First-principles data

According to DFT (PBE), ScSiGeNbO8 (I-4m2, #119) has a directionally averaged hole effective mass (harmonic mean) of 2.857 mₑ.

According to DFT (PBEsol), LaSi2NbO8 (I-4m2) (+2.4% biaxial strain in the (100) plane, other dimensions held) (remark: doubtful) has a directionally averaged hole effective mass (harmonic mean) of 1.159 mₑ.

At the LAK level, indium chloride (In5Cl9) (R-3c, #167) ((0001) in-plane biaxial strain of -2.4%) (remark: doubtful) shows a directionally averaged hole effective mass (harmonic mean) of 2.243 mₑ.

According to vdW-DF2, ordered WS1.75Te0.25 (Cm, #8) ([100] axis strained uniaxially by +0.8%) has a directionally averaged hole effective mass (harmonic mean) of 0.743 mₑ.

At the DFT-LDA level, Na3H6TaO7 (R3, #146) ((0001) in-plane biaxial strain of +1.6%) (remark: doubtful) shows a directionally averaged hole effective mass (harmonic mean) of 5.138 mₑ.

At the DFT (PBE) level, Al3Y2BN6 (Cm, #8) (under 3 GPa pressure) (remark: doubtful) shows a directionally averaged hole effective mass (harmonic mean) of 3.606 mₑ.

At the DFT (PBEsol) level, MgGeSi2O7 (C2, #5) (remark: doubtful) shows a directionally averaged hole effective mass (harmonic mean) of 2.801 mₑ.

According to DFT (r2SCAN), lead zirconium titanium oxide (Pb3ZrTi2O9) (Pm, #6) (+3% [100]/[010] shear strain) (remark: doubtful) has a directionally averaged hole effective mass (harmonic mean) of 0.562 mₑ.

At the DFT (PBEsol) level, HfGeO4 (Cmmm) shows a directionally averaged hole effective mass (harmonic mean) of 1.652 mₑ, a Voigt–Reuss–Hill shear modulus of 115.8 GPa, an isotropic Young's modulus in the Voigt–Reuss–Hill (VRH) scheme of 297.1 GPa, a Poisson's ratio from the Hill-averaged bulk and shear moduli of 0.283 and an isotropic aggregate V_P of 6.921 km s⁻¹.

According to r2SCAN+rVV10, zinc tin oxide (ZnSnO2) (P4mm, #99) (remark: doubtful) has a directionally averaged hole effective mass (harmonic mean) of 1.095 mₑ.

According to DFT (r2SCAN), W3MoS8 (Imm2) (+2% biaxial strain in the (010) plane) has a directionally averaged hole effective mass (harmonic mean) of 0.569 mₑ.

According to DFT (PBE), ordered Zr0.25Ti0.75O2 (Cm, #8) ((100) in-plane biaxial strain of +1.6%) (remark: doubtful) has a directionally averaged hole effective mass (harmonic mean) of 6.731 mₑ.

At the DFT (PBE) level, Zn5SSe2Te2 (R3m) (+2.4% uniaxial strain along [11-20]) (remark: doubtful: the differences between the cells may be largely numerical noise or rounding) shows a directionally averaged hole effective mass (harmonic mean) of 0.192 mₑ.

According to DFT-LDA, YSi2VO8 (I-4m2) has a directionally averaged hole effective mass (harmonic mean) of 2.319 mₑ.

According to DFT (r2SCAN), indium gallium nitride (InGa5N6) (Cm, #8) ([001] axis strained uniaxially by +1%) has a directionally averaged hole effective mass (harmonic mean) of 0.457 mₑ, an E(ε) − E(0) of 1.142 meV per atom and a stress along the uniaxial loading direction (positive for tension) of 3.183 GPa.

According to DFT (PBE), ordered In0.2Sc0.8N (I4/m, #87) has a directionally averaged hole effective mass (harmonic mean) of 0.448 mₑ.

According to GFN1-xTB (tight binding), ZrSi2N4 (Pm, #6) ([010] axis strained uniaxially by -1.2%) has a directionally averaged hole effective mass (harmonic mean) of 1.911 mₑ, an E(ε) − E(0) of 1.427 meV per atom and a stress along the uniaxial loading direction (positive for tension) of -3.109 GPa.

According to DFT (PBEsol), H2Hg2SiO5 (Imm2, #44) has a directionally averaged hole effective mass (harmonic mean) of 2.068 mₑ.

At the GLLB-SC level, SnTiCaSrO6 (Pmmm, #47) (under 2.5 GPa pressure) (remark: doubtful) shows a directionally averaged hole effective mass (harmonic mean) of 1.273 mₑ.

According to revPBE, SnSiC2 (P63mc) (+3% shear strain between [1-100] and [0001]) has a directionally averaged hole effective mass (harmonic mean) of 0.519 mₑ.

According to optB88-vdW, AlCsSeTe (Fmmm, #69) ([010] axis strained uniaxially by +3%) (remark: doubtful) has a directionally averaged hole effective mass (harmonic mean) of 0.633 mₑ.

At the DFT (PBEsol) level, betaII-VLi3O4 (remark: doubtful) shows a directionally averaged hole effective mass (harmonic mean) of 2.848 mₑ.

At the DFT-LDA level, Be2KBO3F2 (R32, #155) (under 20 GPa pressure) shows a directionally averaged hole effective mass (harmonic mean) of 1.852 mₑ.

According to DFT (PBE), HfMgSi2O7 (C2, #5) ([010] axis strained uniaxially by +3%) (remark: doubtful) has a directionally averaged hole effective mass (harmonic mean) of 2.706 mₑ.

At the DFT (r2SCAN) level, ZnCd5SSe5 (Cm, #8) ([010] axis strained uniaxially by +1.2%) shows a directionally averaged hole effective mass (harmonic mean) of 0.291 mₑ, an E(ε) − E(0) of 0.502 meV per atom and a stress along the uniaxial loading direction (positive for tension) of 0.564 GPa.

According to DFT (r2SCAN), Al2InAs2Sb (Imm2, #44) ([001] axis strained uniaxially by -2%) has a directionally averaged hole effective mass (harmonic mean) of 0.183 mₑ, an E(ε) − E(0) of 1.977 meV per atom and a stress along the uniaxial loading direction (positive for tension) of -1.153 GPa.

At the DFT (PBEsol) level, trigonal NaK3Se2O8 (remark: doubtful) shows a directionally averaged hole effective mass (harmonic mean) of 5.682 mₑ.

According to DFT (PBEsol), Zn3Cd2S4Se (R3m, #160) has a directionally averaged hole effective mass (harmonic mean) of 0.323 mₑ.

At the DFT (PBEsol) level, ZnGeCS (Pmm2, #25) (remark: doubtful: the gap is so narrow that the bands may be inverted) shows a directionally averaged hole effective mass (harmonic mean) of 0.569 mₑ.

According to DFT (r2SCAN), yttrium scandium indium nitride (YSc2In2N5) (Imm2, #44) (remark: doubtful) has a directionally averaged hole effective mass (harmonic mean) of 0.439 mₑ.

At the DFT-LDA level, scandium nitride (ScN) (P6_3/mmc, #194) ((0001) in-plane biaxial strain of +0.75%) (remark: doubtful: the gap is so narrow that the bands may be inverted) shows a directionally averaged hole effective mass (harmonic mean) of 0.336 mₑ.

According to DFT-LDA, potassium zinc sulfide (K6ZnS4) (P6_3mc, #186) ([11-20] axis strained uniaxially by +0.75%) (remark: doubtful) has a directionally averaged hole effective mass (harmonic mean) of 1.243 mₑ.